First-principles data

Task: estimate the r²SCAN+D3(BJ)+SOC result for La2PdAgGe2 [P-6m2].
Answer: near-Fermi-level density of states (DOS, window half-width ≈ 0.2 eV) 0.536 states/eV per atom

Task: estimate the HSE06 result for a HfRu2Si2(100) slab [#139] (4.0 Å film).
Answer: near-Fermi-level density of states (DOS, window half-width ≈ 0.2 eV) 0.632 states/eV per atom

Task: estimate the r2SCAN result for VRu3Si2 [#123].
Answer: near-Fermi-level density of states (DOS, window half-width ≈ 0.2 eV) 0.378 states/eV per atom and degree of spin polarisation around E_F 41.14 %

Task: estimate the HSE12s result for a Sc6BiSe3(100) slab [#11] (10.0 Å film).
Answer: near-Fermi-level density of states (DOS, window half-width ≈ 0.2 eV) 0.562 states/eV per atom

Q: What does LDA give for Sc2InSe [#166]?
A: The near-Fermi-level density of states (DOS, window half-width ≈ 0.2 eV) is 0.581 states/eV per atom and the mean magnitude of the group velocity on the Fermi surface is 3.674 10⁵ m/s.

Task: estimate the HISS+SOC result for a Ba4SnP(101) slab [#123] (13.7 Å film).
Answer: near-Fermi-level density of states (DOS, window half-width ≈ 0.2 eV) 0.530 states/eV per atom

Task: estimate the mBEEF result for the (010) surface of CrPdAs [Pnma] (5.7 Å film).
Answer: near-Fermi-level density of states (DOS, window half-width ≈ 0.2 eV) 0.634 states/eV per atom, degree of spin polarisation around E_F 4.76 % and maximum spin magnetic moment on a single atom 3.832 Bohr magnetons

Task: estimate the BEEF-vdW result for a SrPtCuAl5(010) slab [#44] (14.6 Å film).
Answer: near-Fermi-level density of states (DOS, window half-width ≈ 0.2 eV) 0.326 states/eV per atom

Task: estimate the BEEF-vdW result for a film, in (0001) orientation, of Fe2Co3 (about 10 Å thick ({111} on the underlying cubic axes), with Ni for the outermost Fe).
Answer: near-Fermi-level density of states (DOS, window half-width ≈ 0.2 eV) 1.167 states/eV per atom, degree of spin polarisation around E_F -75.26 % and maximum spin magnetic moment on a single atom 1.744 Bohr magnetons

Q: What does LDA give for CdBiSb [P3m1]?
A: The near-Fermi-level density of states (DOS, window half-width ≈ 0.2 eV) is 0.450 states/eV per atom.

Task: estimate the r2SCAN result for the (110) surface of TiTe4 [P4/mcc] (18.2 Å film).
Answer: near-Fermi-level density of states (DOS, window half-width ≈ 0.2 eV) 0.274 states/eV per atom

Q: What does HSE03 give for a Mg2RhSi(11-20) slab [#194] (10.4 Å film)?
A: The near-Fermi-level density of states (DOS, window half-width ≈ 0.2 eV) is 0.318 states/eV per atom.

Q: What does HSE06 give for a La2In(010) slab [#62] (5.5 Å film)?
A: The near-Fermi-level density of states (DOS, window half-width ≈ 0.2 eV) is 1.203 states/eV per atom.

Q: What does HSE12s give for a film, in (100) orientation, of ScPd7Ge2 (about 8 Å thick (on the ordered crystal's own axes), with Pt for the outermost Pd)?
A: The near-Fermi-level density of states (DOS, window half-width ≈ 0.2 eV) is 0.274 states/eV per atom.

Task: estimate the HISS result for the (001) surface of VMo2 [I4/mmm] (9.2 Å film).
Answer: near-Fermi-level density of states (DOS, window half-width ≈ 0.2 eV) 1.023 states/eV per atom

Q: What does PBEsol give for the (110) surface of TiVRhGa [F-43m] (4.3 Å film)?
A: The near-Fermi-level density of states (DOS, window half-width ≈ 0.2 eV) is 0.919 states/eV per atom, the degree of spin polarisation around E_F is 29.59 % and the maximum spin magnetic moment on a single atom is 2.019 Bohr magnetons.

Q: What does r2SCAN give for a film, in (11-20) orientation, of NbInS2 (about 8 Å thick, with Ta for the outermost Nb) (remark: doubtful)?
A: The near-Fermi-level density of states (DOS, window half-width ≈ 0.2 eV) is 0.514 states/eV per atom.

Q: What does HSE06 give for a Sr2Bi3(001) slab [#52] (9.9 Å film)?
A: The near-Fermi-level density of states (DOS, window half-width ≈ 0.2 eV) is 0.379 states/eV per atom.

Task: estimate the HISS result for a film, in (001) orientation, of NbRh (about 11 Å thick, with Ta for the outermost Nb).
Answer: near-Fermi-level density of states (DOS, window half-width ≈ 0.2 eV) 0.488 states/eV per atom

Q: What does HSE06 give for a Ti3MoCu2(110) slab [#123] (6.7 Å film)?
A: The near-Fermi-level density of states (DOS, window half-width ≈ 0.2 eV) is 0.796 states/eV per atom.

Task: estimate the r2SCAN result for Y3Co2Sn3 [C2/m].
Answer: near-Fermi-level density of states (DOS, window half-width ≈ 0.2 eV) 0.594 states/eV per atom

Q: What does LDA give for a Sc8FeCu2(110) slab [#12] (13.4 Å film)?
A: The near-Fermi-level density of states (DOS, window half-width ≈ 0.2 eV) is 1.103 states/eV per atom.

Q: What does HSE06 give for a (010) film of NiAgSe3 (about 12 Å thick (on the ordered crystal's own axes))?
A: The near-Fermi-level density of states (DOS, window half-width ≈ 0.2 eV) is 0.336 states/eV per atom.

Q: What does r2SCAN give for a HfNiSi2(100) slab [#129] (14.6 Å film)?
A: The near-Fermi-level density of states (DOS, window half-width ≈ 0.2 eV) is 0.529 states/eV per atom.